Calculated properties

ωB97M-V//ωB97X-D3(BJ) predicts that the gas-phase reaction SiH2FBr⁻ → SiHFBr + H⁻ (remark: not checked against measurements) has a ΔE_diss(0 K) of 3.26 eV.
CCSD(T)//ωB97X-D3(BJ) predicts that the electron-induced heterolytic cleavage InClI → InI⁺ + Cl⁻ in the gas phase (remark: not checked against measurements) has a reaction threshold energy from thermochemistry at 0 K of 7.20 eV.
r2SCAN with semicore states gives a Zn atom (bonded to 4 O at 1.95 to 2.06 Å) in amorphous mixed oxide of indium, gallium and zinc in the atomic proportions 5:1:6 (defect-free, quenched sample 3) (remark: such values missed their lab check; a learned potential made the glass) a ⁶⁷Zn quadrupolar coupling constant C_Q of -19.7 MHz.
r2SCAN-D4/SMD//B3LYP-D4 predicts that Al–O bond cleavage by F⁻ in the aluminum silicate cluster model Al(OH)2(H2O)-OSi(OH)3 in aqueous solution (3 further explicit waters, etchant at 1 mol/L, a path on which the metal first binds the new group) (remark: this method missed its lab check; in ωB97M-V/SMD it lies below a neighboring minimum, so is no barrier from that side; includes the metal's uptake of water; the metal may hold too few waters; forms with a further bridge, which can be much lower, were left out) has a Gibbs free energy change from the isolated reactants to transition state 3 (aluminum–oxygen bond scission) at 25 °C of -21.6 kJ mol⁻¹.